Co3Cr2Rh2V in C2/m, No. 12
functional: SevenNet-0 (machine-learned potential)
isotropic aggregate V_S: 2.328 km s⁻¹
θ_D from the mean sound velocity: 341.1 K